Calculated properties

When Sn incorporated on the In sublattice in D019 Ni3In (substituted fraction x = 1/6) is calculated with PBEsol (remark: doubtful: the average over energy may be far from the value at the Fermi level itself, and can even change the other way), the spin polarization around the Fermi energy is -11.94 %. We ran MACE-MPA-0 (machine-learned potential) on V2WB6 [P6/mmm] and found that its bulk modulus is 318 GPa. When Pt2Ag intermetallic [P21/m] is calculated with HISS+SOC, the electronic DOS in a window of about ±0.4 eV centered on the Fermi energy is 0.579 states/eV per atom. We ran PBEsol on the (100) surface of LaCo2Ga5 [Immm] (7.9 Å film) and found that its E_vac − EF is 4.33 eV. We ran SevenNet-l3i5 (machine-learned potential) on NiCu2Al intermetallic [P4/mmm] and found that its shear modulus (VRH average) is 47.25 GPa, its Young's modulus (Voigt–Reuss–Hill average) is 128.4 GPa, its elastic modulus C11 is 179.2 GPa, its elastic modulus C12 is 145.3 GPa, its elastic modulus C13 is 128.3 GPa and its elastic modulus C33 is 202.6 GPa. We ran TPSS on Au incorporated on the Ir sublattice in CaIr4Zn8 intermetallic [I4/mmm] (doped with 25% gold) and found that its electronic DOS in a window of about ±0.4 eV centered on the Fermi energy is 0.379 states/eV per atom. When a neutral As-on-Ga antisite defect (site 6 of 6) in As6 Ga6 In1 Sb1 [Cm] (supercell size: 42 atoms) is calculated with r2SCAN, the average displacement of first-nearest-neighbor atoms away from the defect site is 0.128 angstrom and the greatest distance moved by any host atom is 0.147 angstrom. When a neutral Zr-on-Ni antisite defect (10-fold site) in ZrNi12 intermetallic [I4/mmm] (26-atom cell, Zr-rich growth conditions) is calculated with MACE-MPA-0 (machine-learned potential), the E_f is 0.33 eV.